Computed values

DFT (PBEsol) gives the (100) face of Z-phase TaCrN (7.5 Å thick film) an average nearest-neighbor distance of 2.029 Å, a height difference between the highest and lowest nuclei in the film of 6.141 Å and a smallest interatomic separation of 1.953 Å.
mBEEF gives MgScNi (space group P31m) a DOS near EF (about ±0.4 eV) of 0.797 states/eV per atom.
DFT (r2SCAN) gives the (010) face of V9W (space group P21/m) (4.2 Å thick film) a DOS near EF (about ±0.2 eV) of 1.577 states/eV per atom.
DFT (r2SCAN) predicts that Te substituting for S in MgCu2SiSSe3 (space group Cm) (1 in 4) has a unit-cell parameter a of 7.988 Å, a unit cell dimension b of 7.996 Å, a lattice parameter c of 6.708 Å, a mean dopant-site bond length (CN = 4) of 2.573 Å and a ΔV/V (per-atom volumes) of 2.647 %.
PET-MAD-S 1.6 (machine-learned potential) predicts that Sc5CuSe2S6 (space group R3m) has a mean atomic volume of 21.9 Å³/atom.
DFT-LDA gives the (0001) face of NiSnSb (space group R-3m) (14.1 Å thick film) a workfunction of 4.71 eV.
hybrid DFT (HSE06) gives a neutral Al_Pd center in PdCuZnAl (space group P4mm) (relative to the pure elements, supercell of 32 atoms) (remark: doubtful: it includes the strain energy of another functional's geometry) an E_form of 1.86 eV.
HSE06+D3(BJ) predicts that a Sn_As center in As2O3 (space group C2) (substituted fraction x = 1/12) has an energy of substitution of 0.91 eV.
r²SCAN+D3(BJ) gives an ultrathin sheet of IrPS3Se (space group C2/m) (layer number N = 1) an E_f of -0.34 eV/atom.
SevenNet-0 (machine-learned potential) gives PbGeTeO6 (space group P312) an arithmetic mean of the Voigt and Reuss shear moduli of 40.87 GPa, a Young's modulus (Voigt–Reuss–Hill average) of 107.3 GPa, a c11 of 199.5 GPa, a c12 of 91.66 GPa, a c13 of 54.95 GPa and a c33 of 110.0 GPa.
DFT (PBEsol) predicts that a (100) surface slab of CaZn2AlSi (t_film ≈ 12 Å, surface ∥ parent {100}_tet, Ba replacing the outermost Ca) has an average nearest-neighbor distance of 2.600 Å, an out-of-plane distance between the outermost atoms of 10.86 Å and a first-neighbor distance from a substitutional site to the film's host atoms of 3.317 Å.
HSEsol predicts that the (001) face of perovskite CaRuO3 (10.6 Å thick film) (remark: doubtful: the result may have an error that comes from the set-up or the analysis) has a highest spin moment of any atom of 1.302 μ_B.